At the TM level, cubic Ta$_4$Li$_3$CsS$_{12}$ in Im$\bar{3}$ shows a calculated band gap of 0.26 eV. According to PBEsol, an aluminum-for-zinc substitution in hexagonal ordered Mg$_{0.625}$Zn$_{0.375}$ in P6$_3$/mcm (sublattice concentration 1/12) has a substitution energy of 0.35 eV.